Task: estimate the DFT (PBEsol) result for ScAu$_4$ (I4/m).
Answer: elastic constant C33 201.0 GPa, elastic constant C44 74.05 GPa, Poisson's ratio (Hill average) 0.355, longitudinal speed of sound in a polycrystal 3.736 km/s, transverse speed of sound in a polycrystal 1.773 km/s and elastic Debye temperature 230.0 K